We ran r2SCAN+rVV10 on GaN(0001), with OH on three in four of the top Ga atoms and H2O on the rest, after adsorbing 1.9 HF per nm² (1.05 nm² cell) (remark: a rebuilt layer, which a real surface needn't reach; the polar slab has an unscreened field; the starting surface has a lower form) and found that its avg. Bader partial charge, added H on 1 N is 0.38 e and its average H-N distance for added H with 1 bonded N neighbors is 1.021 angstrom.
We ran r2SCAN+rVV10 on initially bare GaAs(110), after adsorbing 5.9 H per nm² (1.35 nm² cell) and found that its avg. Bader partial charge, added H on 1 Ga is -0.35 e and its average H-Ga distance for added H with 1 bonded Ga neighbors is 1.551 angstrom.
We ran r2SCAN+rVV10 on initially bare monoclinic WO3(001), after adsorbing 3.7 HBr per nm² (1.08 nm² cell) and found that its avg. Bader partial charge, added Br on 1 W is -0.51 e and its average Br-W distance for added Br with 1 bonded W neighbors is 2.650 angstrom.
When hydroxylated monoclinic ZrO2(001), with 7.5 bridging OH per nm², after adsorbing 7.5 HF per nm² (1.07 nm² cell) is calculated with r2SCAN+rVV10 (remark: a rebuilt layer, which a real surface needn't reach), the avg. Bader partial charge, added H on 1 O is 0.63 e and the average H-O distance for added H with 1 bonded O neighbors is 0.976 angstrom.
We ran r2SCAN+rVV10 on the reconstructed (101) surface of α-cristobalite SiO2 with NH2, with 1.2 HF per nm² adsorbed (1.63 nm² cell) (remark: the surface is metastable, as it has a lower form) and found that its avg. Bader partial charge, added H on 1 N is 0.34 e and its average H-N distance for added H with 1 bonded N neighbors is 1.013 angstrom.
When Br adsorbed on clean Ag(111), coverage 6.9 nm⁻² (0.86 nm² cell) is calculated with r2SCAN+rVV10 (remark: a rebuilt layer, which a real surface needn't reach), the avg. Bader partial charge, added Br on 3 Ag is -0.43 e and the average Br-Ag distance for added Br with 3 bonded Ag neighbors is 2.754 angstrom.
We ran r2SCAN+rVV10 on germanium (100)-(2×1) with a single hydrogen on each dimer atom, after 1.6 H per nm² are replaced by chlorine (1.28 nm² cell) and found that its avg. Bader partial charge, added Cl on 1 Ge is -0.57 e and its average Cl-Ge distance for added Cl with 1 bonded Ge neighbors is 2.189 angstrom.
When HF-exposed β-Si3N4(0001) with 6.0 OH/nm² and 6.0 NH/nm², after 0.7 HF/nm² had adsorbed (1.50 nm² cell) is calculated with r2SCAN+rVV10 (remark: the starting surface has a lower form), the avg. Bader partial charge, added H on 1 O is 0.64 e and the average H-O distance for added H with 1 bonded O neighbors is 0.982 angstrom.
When initially bare anatase TiO2(001), after adsorbing 7.0 HCl per nm² (1.28 nm² cell) is calculated with r2SCAN+rVV10 (remark: a rebuilt layer, which a real surface needn't reach; the starting surface has a lower form), the avg. Bader partial charge, added H on 1 O is 0.64 e and the average H-O distance for added H with 1 bonded O neighbors is 0.978 angstrom.
When Si(111)–OH (one OH per topmost Si) after F substitution at 5.2 sites per nm² (1.15 nm² cell) is calculated with r2SCAN+rVV10, the avg. Bader partial charge, added F on 1 Si is -0.87 e and the average F-Si distance for added F with 1 bonded Si neighbors is 1.609 angstrom.
When C54-type TiSi2(001), clean and reconstructed, after O adsorption at 7.7 nm⁻² (1.57 nm² cell) is calculated with r2SCAN+rVV10 (remark: a rebuilt layer, which a real surface needn't reach), the mean atomic charge (Bader) of added O coordinated by 1 Si and 1 Ti atoms is -1.46 e, the ⟨d_O–Ti⟩ for added O with 1 Si and 1 Ti neighbors is 1.932 angstrom and the ⟨d_O–Si⟩ for added O with 1 Si and 1 Ti neighbors is 1.613 angstrom.